First-principles data

r²SCAN run on V_O with NH added, near the amorphous Al₂O₃/amorphous InGaZnO₄ interface, distance from interface 1 into the amorphous Al₂O₃: 0.6 Å (remark: one site in one model; the glass itself may hold the carrier; the passivant doesn't stay bonded at the defect; the same calculation in HSE06 missed its lab check) finished: (+1/0) charge transition level above the a-InGaZnO₄ VBM = 0.58 eV
r²SCAN run on m-ZrO₂, Al dopant on a Zr site, spin magnetic moments of 1 and 0 μB in charge states 0 and -1, respectively (remark: the same atoms are lower as another defect; such values missed their lab check) finished: 1D effective phonon energy ħΩ, charge 0, 0/-1 CCD = 29 meV, lattice relaxation energy in charge state -1, starting from the relaxed structure of charge state 0 = 1.09 eV, Huang–Rhys factor S for relaxation in charge state -1 from the geometry of charge state 0 = 24, 1D effective phonon energy ħΩ, charge -1, 0/-1 CCD = 39 meV, photoluminescence linewidth at 0 K for recombination of a conduction-band electron with the defect in charge state 0 = 0.57 eV
r²SCAN with semicore states run on low-density amorphous InGaZnO₄ (5.24 g/cm³), O atom (bonded to 3 In at 2.02 to 2.10 Å), pristine, quenched model 4 (remark: such values missed their lab check; a learned potential made the glass) finished: ¹⁷O quadrupolar coupling constant C_Q = 4.71 MHz
transition-state theory on r²SCAN+rVV10 run on bare Rh(111) facet, reaction RuCp2 → Ru(C5H5)* + C5H5* (dissociative adsorption), slab model with a 0.99 nm² lateral cell (remark: this method missed its lab check on barriers; a barrierless path may exist; a higher saddle may lie on the way; a lower path may exist; crowded by its periodic images; r2SCAN+rVV10's magnetism here may be an artefact; the saddle covers only a later part of the step; the saddle may be that of another motion) finished: log k (base 10, s⁻¹) relative to the beginning of the reaction pathway, T = 100 °C = 11.7, log k (base 10, s⁻¹) relative to the beginning of the reaction pathway, T = 200 °C = 11.9, log k (base 10, s⁻¹) relative to the beginning of the reaction pathway, T = 300 °C = 12.1, log k (base 10, s⁻¹) relative to the beginning of the reaction pathway, T = 400 °C = 12.2
HISS run on monoclinic HfO₂, Hf interstitial, spin magnetic moments of 1 and 0 μB in charge states +3 and +2, respectively (remark: such values missed their lab check) finished: E_em^vert (e⁻ capture, initial q = +3) = 1.07 eV, vertical optical transition energy for electron ionization at q = +2 = 2.81 eV
r²SCAN run on an O vacancy in amorphous In-Ga-Zn oxide (In:Ga:Zn = 2:1:1), mean over O sites bonded to 1 Ga + 2 Zn (remark: a learned potential made the glass; not checked against measurements) finished: energy referenced to the average over O sites, charge +2 = 0.13 eV
DD-PBE0 run on O-vacancy defect in a-In-Ga-Zn-O of metal composition In:Ga:Zn = 4:1:1 (atomic), N = 174 atoms, sample 3, E_F − E_CBM = 0, with respect to ½O₂ (remark: a learned potential made the glass; not checked against measurements) finished: E_form,min + E_mig (long-range), charge +2 = 3.66 eV
r²SCAN+rVV10 run on one V atom on free-standing graphene with a divacancy whose 4 rim atoms each carry one H, at the transition state for passing through finished: energy required to deform the sheet = 1.94 eV
RPBE-D3//r²SCAN+rVV10 run on Y(EtCp)3 adsorbed on hydroxylated α-Al2O3(0001), with 15.3 bridging OH per nm², coverage 0.73 per nm², intact (remark: not checked against measurements) finished: adsorption energy (negative if bound) = -1.14 eV
RPBE//rev-vdW-DF2 run on Mo(NH)I₂ adsorbed on the Mo/N-terminated (001) surface of β-Mo₂N (remark: the same calculation in rev-vdW-DF2 missed its lab check; the program warned about an electronic state; some starts fell apart, so it may be short-lived) finished: formation energy taking Mo(s), HI(g), NH₃(g) and H₂(g) as the reference states = -2.42 eV
LAK on r²SCAN geometries run on amorphous ternary oxide containing indium and gallium in a mole ratio of 3 to 1, O atom (bonded to 4 In; 2.75 Å from the defect) at an O vacancy (charge +2; the missing O was bonded to 4 In; nearest metals In at 2.3 Å, In at 2.3 Å, In at 2.5 Å, In at 3.0 Å and In at 3.2 Å) (remark: such values missed their lab check; a learned potential made the glass; includes a lasting rearrangement of the glass) finished: ¹⁷O quadrupolar coupling constant C_Q = -1.93 MHz
transition-state theory on optB88-vdW//r²SCAN+rVV10 run on clean (110) facet of Mo, reaction Mo(NtBu)2(NMe2)2 → Mo(NtBu)2(NMe2)* + NMe2* (Mo(NtBu)2(NMe2)2 = bis(tert-butylimido)bis(dimethylamido)molybdenum) at a full inhibitor layer of butanal (bound by butanal → C4H7O* + ½ H2; 5.9 per nm²), supercell area 1.54 nm², p_gas = 10 Pa (remark: not checked against measurements; a structure isn't fully relaxed; from a constrained structure, not a true saddle; with estimated vibrations) finished: Arrhenius E_a of the reaction from the adsorbed state at 250 °C = 4.83 eV, common logarithm of the forward reaction rate coefficient (per second, from the adsorbed state) at 250 °C = -38.1, log10 of the reactive sticking coefficient at 250 °C = -49.8
HSE06 on r²SCAN geometries run on amorphous ternary oxide containing gallium and zinc in a mole ratio of 2 to 1, O atom (bonded to 3 Ga; 3.99 Å from the defect) at interstitial H (charge -1; as H on metal; nearest metals Ga at 1.7 Å, Ga at 1.8 Å, Ga at 3.2 Å, Ga at 3.3 Å and Ga at 3.6 Å) (remark: such values missed their lab check; a learned potential made the glass; usually not the lowest form at this charge; includes a lasting rearrangement of the glass) finished: ¹⁷O quadrupolar coupling constant C_Q = 4.43 MHz
transition-state theory on r²SCAN+rVV10 run on single Mg adatom on bare α-quartz SiO2(0001), closed by siloxane bridges (remark: this method missed its lab check on barriers; the prefactor is assumed, and may be tenfold off; only a scale, as the barrier is under 3 kT) finished: adatom hop rate per path along the easy diffusion direction at 25 °C = 3.7e+12 s⁻¹, adatom hop rate per path along the easy diffusion direction at 100 °C = 5.2e+12 s⁻¹, adatom hop rate per path along the easy diffusion direction at 250 °C = 8.2e+12 s⁻¹, adatom hop rate per path along the easy diffusion direction at 400 °C = 1.1e+13 s⁻¹
ωB97M-V/SMD//B3LYP-D4 with no outer waters run on aqueous conversion of [Mg(NH2OH)(H2O)5]²⁺ (octahedral, singlet, ligand bound by 1 O on N, protonated at amine N) to [Mg(NH2OH)(H2O)4]²⁺ (trigonal bipyramidal, singlet, ligand bound by 1 O on N, protonated at amine N), balanced by liquid water; ligand, in any protonation state: hydroxylamine (remark: not checked against measurements) finished: Gibbs energy change under standard-state conditions at 25 °C = 14.7 kJ/mol
r²SCAN run on Os-rich planar antiphase boundary with habit plane (1 0 0) and shift vector 1/2[1 1̄ 1] in OsAl with the CsCl structure finished: excess volume per area (against the perfect crystal with as many atoms) = 0.21 Å, min. Al-Al interatomic distance, d_min = 2.91 Å, minimum Al-Os internuclear distance = 2.54 Å, min. Os-Os interatomic distance, d_min = 2.65 Å
HSE06-D3(BJ)//r²SCAN+rVV10 run on amorphous Si₃N₄ slab bearing 4.3 NH₂ and 4.3 NH per square nanometer of surface, etch step (*N)2(*NH)Si(NH2) + HF(g) → (*N)2SiF(NH2)···*NH2 (HF adding across the Si-N back bond (to *NH), with a neighbouring group of the surface as the proton's relay), at the Si that starts bonded to N at 1.71, N at 1.71, N at 1.81 and N at 1.85 Å, 1.16 nm² cell (remark: not checked against measurements; its edge-sharing tetrahedra may be unusually reactive; one patch of a glass that a learned potential made; one site of one small amorphous model; other bonds change too; the surface is metastable, as it has a lower form) finished: relative energy of the product (separated reactants = 0) = -2.75 eV
r²SCAN run on amorphous indium gallium zinc oxide with an atomic ratio of In:Ga:Zn = 2:3:1, O atom (bonded to 1 In, 1 Ga and 2 Zn at 1.96 to 2.21 Å), pristine, quenched model 2 (remark: such values missed their lab check; a learned potential made the glass) finished: ¹⁷O quadrupolar coupling constant C_Q = -2.21 MHz, asymmetry parameter η of the electric field gradient tensor = 0.42
PBEsol run on wurtzite AlN with B on 4.17% of the cation sites, (0001) film at +3% biaxial strain, one quasi-random Al46B2N48 cell, uniform polarization reversal through the layered hexagonal structure finished: spontaneous polarisation along c, taken as half the switched charge = 121.3 μC/cm²
ωB97M-V/C-PCM//B3LYP-D4 run on HF₂⁻-induced splitting of the Hf–O bond in a water-solvated hafnium silicate cluster (Hf(OH)₃-OSi(OH)₃), plus 3 explicit H2O, etchant conc. 1 M, route beginning with attachment of the incoming group to the metal (remark: this method missed its lab check; no saddle was found, so a constrained structure stands in for it; includes the metal's uptake of water; the metal may hold too few waters; forms with a further bridge, which can be much lower, were left out) finished: Gibbs free energy of the fourth transition state (Hf-O bond cleavage) relative to the separated reactants at 25 °C = -74.9 kJ/mol
a mean-field microkinetic model on r²SCAN+rVV10//rev-vdW-DF2 (worse than guessing on published processes) run on thermal ALD of Ir on Ir(111) using IrH(PF₃)₄ and CH₃OH, doses: 10 Pa for 2 s then 100 Pa for 10 s, with 5 s purges (remark: this model missed its lab check; no growth of Ir, with solid C favoured; that may be false, as this functional puts deposition too far uphill; the precursor alone deposits more if its residues can form a compound; a gap in growth may be false, as a full layer can jam in the model) finished: net Ir growth per cycle at 400 °C = 0.00 atoms/nm²
HSE06 (partly with r²SCAN force constants) + T-matrix run on zinc-blende BP (F-43m), Sb on B's site, charge +1, 1 unpaired electron (remark: not checked against measurements; leaves out scattering by the defect's spin or reorientation; from a small supercell, whose images affect the defect strongly) finished: frequency of resonant phonon scattering = 2.9 THz
RPBE on r²SCAN geometries run on cubic TiN (Fm3̄m), interstitial Mn (Mnᵢ) diffusion (remark: not checked against measurements) finished: activation energy for migration in three dimensions = 0.72 eV, solution energy at the highest saddle point, relative to bulk Mn = 7.20 eV
a collision-limit estimate on r²SCAN-D4//PBE0-D3(BJ) with Lindemann falloff run on gas-phase reaction CH3CH(CH3)NCH2 → CH3CHCH3 + CH2N (remark: not checked against measurements) finished: log10 of the upper-bound first-order rate constant (s⁻¹) at 300 °C under 100 Pa of N₂ = -4.8
DD-PBE0 on r²SCAN geometries run on an extra Ag atom in hydrogenated amorphous silicon, with 10% H, Fermi level at mid-gap (remark: not checked against measurements; a learned potential made the glass; no lower charge was tried) finished: thermodynamically stable charge state = -1 e
HSE06-D3(BJ)//r²SCAN+rVV10 run on otherwise H-covered In0.25Ga0.75N(0001), reaction NH3(g) + CH3* → NH2* + CH4(g) (exchange with a surface group; the molecule's H atom bonds to the surface group's C atom, and the rest of the molecule stays on the surface) at a surface Ga atom, H on three top atoms in four, a neighbouring Ga bears H, 1.11 nm² cell (remark: not checked against measurements; one random arrangement of the alloy) finished: adsorption energy of the reactant before it reacts (negative values mean binding) = -1.78 eV, energy of reaction between isolated reactants and isolated products = -0.34 eV, reaction energy ΔE, separated reactants → adsorbed products (before desorption) = -0.66 eV, energy needed to release the adsorbed product into the gas phase = 0.32 eV
ωB97M-V//ωB97X-D3(BJ) run on the gas-phase dissociative electron attachment e⁻ + IrO2(OH)2 → IrO2(OH)⁻ + OH (remark: not checked against measurements) finished: 0 K thermochemical limit for the reaction = -0.76 eV
HSE06 on r²SCAN geometries run on cubic PbS (Fm3̄m), slip by 1/2[110] on the (001) plane, glide plane in the 2.99 Å interlayer gap (remark: not checked against measurements) finished: γ_us (normal relaxation only) = 264 mJ/m²
r²SCAN ΔSCF run on amorphous indium gallium zinc oxide with an atomic ratio of In:Ga:Zn = 10:1:1, In atom (with a share of the trapped electrons; neighbours O at 2.11, 2.14, 2.26 and 2.27 Å; nearest metal In at 3.11 Å; 1.75 Å from the defect) at an O vacancy holding one H (charge -1; as H on metal; the missing O was bonded to 4 In; nearest metals In at 1.7 Å, In at 1.9 Å, In at 2.2 Å, In at 3.1 Å and In at 3.7 Å) (remark: not checked against measurements; a learned potential made the glass; it may ionize in a larger cell; metals trap two of the electrons, and in HSE06 such forms are almost never as stable as charge +1; without the cell's charged background, about 0.2 eV higher per unit of positive charge) finished: ΔE_B(In 3d) with respect to the pristine-film In average = -0.64 eV
r²SCAN with a full core hole run on amorphous indium gallium zinc oxide with an atomic ratio of In:Ga:Zn = 1:1:4, O atom (neighbours Ga at 1.83 Å (which has 4 O), Ga at 1.94 Å (5 O), Zn at 1.96 Å (4 O)), no defects, quench #2, broadening = 1 eV, energy calibrated to expt. ZnO peak (remark: such values missed their lab check; a learned potential made the glass) finished: O K-edge absorption threshold (taken at a cross-section of 0.25 Mb) = 532.45 eV, normalized first moment of the O K-edge XAS spectrum over 528–548 eV = 538.90 eV, position of the 1st of 2 absorption peaks at the O K edge = 534.4 eV, E_peak (O K-edge XAS, 2nd of 2 peaks) = 537.7 eV
r²SCAN run on 2H-WS2 (P63/mmc), N on S's site next to a vacancy of S, 2H polytype, at the measured lattice, charge +1, atom: N with 3 W at 1.94 Å, part of the defect finished: ground-state Bader charge of N = -1.36 e
HISS run on O_i in a-In-Ga-Zn-O (In:Ga:Zn = 5:1:6), at a site where it rests at charge 0 as a peroxide ion, with O bonded to Zn at 2.15 Å, In at 2.26 Å, Zn at 2.45 Å, and O bonded to Zn at 2.01 Å, In at 2.23 Å, Ga at 2.32 Å (remark: a learned potential made the glass; not checked against measurements, and a related check on crystals missed; one site in one model) finished: (-2/0) CTL below the CBM = 0.76 eV, (-2/0) CTL above the VBM = 2.26 eV